Cu₄RhCa (space group F4̄3m, cubic) by r2SCAN -> interband contribution to ε_2 at 3 eV 8.4, interband contribution to ε_2 at 5 eV 8.3
ScCu4 (space group I4/m) by r2SCAN -> interband contribution to ε_2 at 0.5 eV 13, interband contribution to ε_2 at 0.75 eV 11, interband contribution to ε_2 at 1 eV 14, interband contribution to ε_2 at 1.25 eV 26, interband contribution to ε_2 at 1.5 eV 37, interband contribution to ε_2 at 2 eV 25
Ga₂Ag₃Sr₂ (space group Cmcm, orthorhombic) by r2SCAN -> interband contribution to ε_2 at 0.5 eV 78, interband contribution to ε_2 at 0.75 eV 55, interband contribution to ε_2 at 1 eV 36, interband contribution to ε_2 at 1.25 eV 22, interband contribution to ε_2 at 1.5 eV 17, interband contribution to ε_2 at 2 eV 14
BaMg3Zn2 (space group P6/mmm) by r2SCAN -> interband contribution to ε_2 at 3 eV 6.2, interband contribution to ε_2 at 5 eV 2.4